Calculated properties

crystal; space group; method; remark; formation energy from the elements [eV per atom]
SnHg2ZnTe4; P-4m2; GGA-PBEsol; -; -0.12
K2Tl2SeS3; Fmm2; PET-OMAD-S (machine-learned potential); -; -0.63
PtCu4; I4/m; PET-OMAD-S (machine-learned potential); -; -0.10
ordered Cd0.4Hg0.6S0.6Se0.4; Imm2; r²SCAN+D3(BJ); -; -0.46
BaSrLa2Pt8; Immm; WC; doubtful: it includes the strain energy of another functional's geometry; -0.80
Y2B2O4SeS; Cm; r²SCAN+D3(BJ); -; -2.76
ordered In1.5Al0.5Se3; Cm; rVV10; -; -0.54
MgCu4Al; F-43m; r²SCAN+SOC; -; -0.13